Calculated properties

1. Mg3Mo2O7 [Cc]: r2SCAN+U with independent particles and r2SCAN+U's gap spread of the onset of absorption between polarisations 0.35 eV, electronic permittivity by independent particles 5.90, absorption coefficient at 589 nm 11.97 per μm
2. Ca3Ru2O9 [P-1]: r2SCAN with independent particles and HSE06's gap spread of the onset of absorption between polarisations 0.08 eV, electronic permittivity by independent particles 5.60, limiting solar efficiency of a film 30 nm thick 9.5 %, absorption coefficient at 589 nm 9.61 per μm
3. barium zinc oxysulfide [Cmcm], gap: HSE06, wavelength: 589, thickness: 500: r2SCAN with independent particles and HSE06's gap spread of the onset of absorption between polarisations 0.41 eV, absorption coefficient at 589 nm 0.00 per μm, limiting solar efficiency of a film 500 nm thick 0.2 %, electronic permittivity by independent particles 4.57, Abbe number 23.2
4. Ca3Mo2O7 [Cc]: r2SCAN+U with independent particles and r2SCAN+U's gap spread of the onset of absorption between polarisations 0.14 eV, electronic permittivity by independent particles 5.38, absorption coefficient at 589 nm 5.15 per μm, limiting solar efficiency of a film 50 nm thick 11.5 %
5. ordered InSe0.5S0.5 [P3m1]: r2SCAN with independent particles and HSE06's gap spread of the onset of absorption between polarisations 0.14 eV, electronic permittivity by independent particles 7.02, limiting solar efficiency of a film 500 nm thick 8.8 %, absorption coefficient at 589 nm 1.52 per μm
6. Cu2ZnGeTe2S2 [C2]: r2SCAN+rVV10 with independent particles and HSE06's gap spread of the onset of absorption between polarisations 0.12 eV, electronic permittivity by independent particles 9.91, limiting solar efficiency of a film 500 nm thick 30.8 %, absorption coefficient at 589 nm 18.41 per μm
7. SiPN3 [P21], gap: HSE06, wavelength: 589, thickness: 500: r2SCAN with independent particles and HSE06's gap spread of the onset of absorption between polarisations 0.39 eV, absorption coefficient at 589 nm 0.00 per μm, limiting solar efficiency of a film 500 nm thick 0.0 %, electronic permittivity by independent particles 3.77, Abbe number 48.1
8. FeV2O6 [C2/m]: r2SCAN+U with independent particles and r2SCAN+U's gap spread of the onset of absorption between polarisations 0.85 eV, electronic permittivity by independent particles 6.36, absorption coefficient at 589 nm 1.51 per μm, limiting solar efficiency of a film 50 nm thick 6.8 %
9. CaGa2Si2O8 [P-1], gap: HSE06, wavelength: 589, thickness: 500: r2SCAN+rVV10 with independent particles and HSE06's gap spread of the onset of absorption between polarisations 0.39 eV, absorption coefficient at 589 nm 0.00 per μm, limiting solar efficiency of a film 500 nm thick 0.0 %, electronic permittivity by independent particles 2.63, Abbe number 65.6
10. rhombohedral BFO [R3c], gap: G0W0, wavelength: 193, thickness: 500: r2SCAN with independent particles and G0W0's gap spread of the onset of absorption between polarisations 0.04 eV, absorption coefficient at 193 nm 99.245 per μm, limiting solar efficiency of a film 500 nm thick 4.7 %, electronic permittivity by independent particles 6.60, Abbe number 8.6
11. ordered Cd0.5Zn0.5GeP2 [I-4], gap: G0W0, wavelength: 589, thickness: 500: r2SCAN+rVV10 with independent particles and G0W0's gap spread of the onset of absorption between polarisations 0.07 eV, absorption coefficient at 589 nm 1.74 per μm, limiting solar efficiency of a film 500 nm thick 20.2 %, electronic permittivity by independent particles 10.02